| crystal | case | method | remark | NQCC C_Q for ¹⁷O [MHz] | electric-field-gradient (EFG) asymmetry η |
|---|---|---|---|---|---|
| low-density amorphous structure of InGaZnO₄ at 5.53 grams per cubic centimetre | O atom (bonded to 1 In, 1 Ga and 1 Zn; 2.92 Å from the defect) at an O vacancy (charge +2; the missing O was bonded to 2 In, 1 Ga and 1 Zn; nearest metals Zn at 2.2 Å, In at 2.5 Å, In at 2.6 Å, Ga at 3.0 Å and Ga at 3.3 Å) | r2SCAN meta-GGA | such values missed their lab check; a learned potential made the glass; includes a lasting rearrangement of the glass | 5.54 | 0.33 |